## Sn$_3$HfS$_5$Se$_3$ [Pm, monoclinic], neutral Se antisite on the S site (Se$_\text{S}$) (site 5 of 5), periodic cell with 36 atoms
r2SCAN+D3(BJ) results
mean radial shift ⟨Δr⟩ of the defect's first neighbours (negative if inward): 0.018 angstrom
largest atomic shift in the host crystal: 0.027 angstrom

## (0 0 1) FeCa$_3$N$_3$ surface [Cmcm, orthorhombic], 5.0 Å thick film
MS1 results
remark: doubtful: it includes the strain energy of another functional's geometry
specific surface energy: 0.8 J m⁻²

## (1 1 0) B$_2$CS surface [I$\bar{4}$2d, tetragonal], 10.2 Å thick film
HSEsol results
electron affinity (EA): 4.2 eV

## VHfO$_4$, film, in (001) orientation,, film thickness ca. 10 Å, Miller indices {110} referred to the underlying tetragonal lattice
HISS results
largest single-site spin moment (m$_{max}$): 0.886 μ_B

## Hf$_5$ScN$_5$ [P$\bar{1}$, triclinic], neutral Hf vacancy defect (v$_\text{Hf}$) (site 3 of 3), periodic cell with 33 atoms
BEEF-vdW results
DOS near E$_F$ (about ±0.4 eV): 0.318 states/eV per atom

## AlYGeO$_5$ [Pbam, orthorhombic], O-site N (N$_\text{O}$) (next to 2 Ge), substituted fraction x = 1/20
HSE06 results
theoretical max. energy gap near E$_F$: 3.527 eV
theoretical ε(lowest unoccupied) − ε(highest occupied): 2.024 eV
total spin moment per cell: 1 μ_B
largest single-site spin moment (m$_{max}$): 0.564 μ_B

## Sr3As2 [C2/m], Se substituting for As, 1 in 14
LDA results
remark: doubtful
total spin moment per cell: 0.007 μ_B
largest single-site spin moment (m$_{max}$): 0.001 μ_B

## MoV$_3$ [Cmcm, orthorhombic]
HSEsol results
DOS near E$_F$ (about ±0.2 eV): 1.008 states/eV per atom

## Ga$_2$In$_2$ScN$_5$ [Cm, monoclinic], neutral native In interstitial (In$_\text{i}$), periodic cell with 30 atoms
LDA results
theoretical max. energy gap near E$_F$: 0.478 eV
theoretical ε(lowest unoccupied) − ε(highest occupied): 0.000 eV

## Hf4CuP [P4/mcc], (101) surface, 6.0 Å film
PBEsol results
DOS near E$_F$ (about ±0.2 eV): 1.103 states/eV per atom

## (1 0 0) InZn$_2$LaMg surface [I$\bar{4}$m2, tetragonal], 8.8 Å thick film
PET-MAD-S 1.6 (machine-learned potential) results
specific surface energy: 1.1 J m⁻²

## MoRu4Al3 [I4/mmm]
r2SCAN+SOC results
remark: doubtful: it includes the strain energy of another functional's geometry
ΔE$_f$: -0.6 eV/atom